Calculated properties

monoclinic K2P2O5F2 (No. 15), Si-on-P substitution, substituted fraction x = 1/8 | HSE06 | calculated width of the largest electronic gap close to E_F: 4.342 eV | calculated energy separation between the highest filled and lowest empty states: 2.578 eV | net spin magnetic moment per cell: 1 μB | highest spin magnetic moment among all atomic sites: 0.449 μB
monoclinic Cu2SnS3 (No. 9), Ni-on-Cu substitution (site 2 of 2), substituted fraction x = 1/12 | HSE06 | calculated width of the largest electronic gap close to E_F: 0.717 eV | calculated energy separation between the highest filled and lowest empty states: 0.717 eV | net spin magnetic moment per cell: 1 μB | highest spin magnetic moment among all atomic sites: 0.952 μB
AgAlTe2 (I-42d), P substituting for Al, 1 in 8 | r2SCAN | calculated width of the largest electronic gap close to E_F: 1.021 eV | calculated energy separation between the highest filled and lowest empty states: 1.021 eV [measured: undoped AgAlTe2 (chalcopyrite, I-42d): band gap = 2.2 eV]
CaF2 (Fm-3m), Hf substituting for Ca, 1 in 8 | PBE0 | calculated width of the largest electronic gap close to E_F: 8.034 eV | calculated energy separation between the highest filled and lowest empty states: 1.652 eV | net spin magnetic moment per cell: 2 μB | highest spin magnetic moment among all atomic sites: 1.023 μB [measured: undoped CaF2 (Fm-3m): band gap = 12.1 eV]
hexagonal In4Se3S (No. 187) | HSE06+D3(BJ) | calculated width of the largest electronic gap close to E_F: 1.257 eV | calculated energy separation between the highest filled and lowest empty states: 1.257 eV
HfSHBr, In substituting for Hf in a sheet, 1 in 9 | HSEsol | calculated width of the largest electronic gap close to E_F: 2.644 eV | highest spin magnetic moment among all atomic sites: 0.061 μB
orthorhombic MgHgSeTe (No. 25), P-on-Te substitution, with 25% phosphorus | LDA | calculated width of the largest electronic gap close to E_F: 0.305 eV | calculated energy separation between the highest filled and lowest empty states: 0.000 eV
tetragonal Rb2NiF4 (No. 139), neutral Ni-site vacancy, supercell of 28 atoms | HSE06 (remark: doubtful) | calculated width of the largest electronic gap close to E_F: 3.024 eV | calculated energy separation between the highest filled and lowest empty states: 1.634 eV
monoclinic Sr2LaTaO6 (No. 14), neutral O-site vacancy (site 1 of 3), supercell of 40 atoms | PBEsol | calculated width of the largest electronic gap close to E_F: 3.105 eV | calculated energy separation between the highest filled and lowest empty states: 0.551 eV
tetragonal RbNiC2N2Cl (No. 139), neutral Cl-on-N antisite, supercell of 28 atoms | HSE06 | calculated width of the largest electronic gap close to E_F: 1.303 eV | calculated energy separation between the highest filled and lowest empty states: 1.303 eV | net spin magnetic moment per cell: 4 μB | highest spin magnetic moment among all atomic sites: 1.725 μB
ZnTe (F-43m), Si substituting for Zn, 1 in 16 | PBEsol | calculated width of the largest electronic gap close to E_F: 0.539 eV | calculated energy separation between the highest filled and lowest empty states: 0.539 eV [measured: undoped ZnTe (F-43m): band gap = 2.26 eV (298 K)]
rhombohedral Sr3IrO6 (No. 148), N-on-O substitution (site 1 of 2), substituted fraction x = 1/24 | revPBE0 (remark: not the ground state) | calculated width of the largest electronic gap close to E_F: 2.456 eV | calculated energy separation between the highest filled and lowest empty states: 2.456 eV | net spin magnetic moment per cell: 9 μB | highest spin magnetic moment among all atomic sites: 1.494 μB
H4NI (P4/nmm), Br substituting for I, 1 in 8 | DD-r²SCANH | calculated width of the largest electronic gap close to E_F: 6.039 eV | calculated energy separation between the highest filled and lowest empty states: 6.039 eV
monoclinic Ag2MnF6 (No. 12), O-on-F substitution (site 2 of 2), with 16.7% oxygen | PBE0 (remark: doubtful) | calculated width of the largest electronic gap close to E_F: 1.760 eV | calculated energy separation between the highest filled and lowest empty states: 1.760 eV
trigonal LiBaInCl6 (No. 149), Se-on-Cl substitution, with 5.56% selenium | HSE06 (remark: doubtful) | calculated width of the largest electronic gap close to E_F: 2.003 eV
In2TiO5 (Cmcm), F substituting for O (2-fold site), 1 in 30 | HSE06 | calculated width of the largest electronic gap close to E_F: 3.868 eV | calculated energy separation between the highest filled and lowest empty states: 0.000 eV
tetragonal Mg2AgAlS4 (No. 121), Zn-on-Mg substitution, substituted fraction x = 1/10 | r2SCAN | calculated width of the largest electronic gap close to E_F: 2.904 eV | calculated energy separation between the highest filled and lowest empty states: 2.904 eV
LuAgTe2 (P-3m1), I substituting for Te, 1 in 18 | r²SCAN+D3(BJ)-ATM | calculated width of the largest electronic gap close to E_F: 0.988 eV | calculated energy separation between the highest filled and lowest empty states: 0.000 eV
thortveitite (Sc2Si2O7) (No. 12) | HSE06 | calculated width of the largest electronic gap close to E_F: 6.472 eV | calculated energy separation between the highest filled and lowest empty states: 6.472 eV
Mo4Se3Te5 (Pm) | HSE06@PBE | calculated width of the largest electronic gap close to E_F: 1.023 eV | calculated energy separation between the highest filled and lowest empty states: 1.023 eV
rhombohedral Cs2K2ZnSb2 (No. 166), neutral Sb-site vacancy, supercell of 28 atoms | HSE06 | calculated width of the largest electronic gap close to E_F: 0.783 eV | net spin magnetic moment per cell: 1 μB | highest spin magnetic moment among all atomic sites: 0.078 μB
monoclinic WMo3S3Te5 (No. 6), P-on-S substitution (site 1 of 3), with 8.33% phosphorus | HSE06 | calculated width of the largest electronic gap close to E_F: 0.872 eV | calculated energy separation between the highest filled and lowest empty states: 0.000 eV
monoclinic HgZn4S2Te3 (No. 8) | PBEsol | calculated width of the largest electronic gap close to E_F: 0.382 eV | calculated energy separation between the highest filled and lowest empty states: 0.382 eV
monoclinic WCl4 (No. 12), neutral Cl-site vacancy (site 2 of 3), supercell of 40 atoms | HSE06 | calculated width of the largest electronic gap close to E_F: 0.471 eV | calculated energy separation between the highest filled and lowest empty states: 0.341 eV | net spin magnetic moment per cell: 1 μB | highest spin magnetic moment among all atomic sites: 0.681 μB